Calculated properties

crystal & case & theory & remark & change in formation energy at a hydrostatic volume change of -1.5% (charge -1, Fermi level at the valence band top) [meV] & change in formation energy at a hydrostatic volume change of +1.5% (charge -1, Fermi level at the valence band top) [meV] & change in formation energy at -2% biaxial strain in the (001) plane (charge -1, Fermi level at the valence band top) [meV] & change in formation energy at +2% biaxial strain in the (001) plane (charge -1, Fermi level at the valence band top) [meV] & change in formation energy at -1% strain under uniaxial stress along [100] in the most favourable orientation (charge -1, Fermi level at the valence band top) [meV] & change in formation energy at +1% strain under uniaxial stress along [100] in the most favourable orientation (charge -1, Fermi level at the valence band top) [meV] \\
\hline
alpha-Al$_2$O$_3$ & Cl–Ga defect pair (Cl$_\text{O}$–Ga$_\text{Al}$), most stable configuration of each charge state & hybrid DFT (HSE06) & not checked against measurements & 602 & -596 & 1417 & -1590 & 205 & -318 \\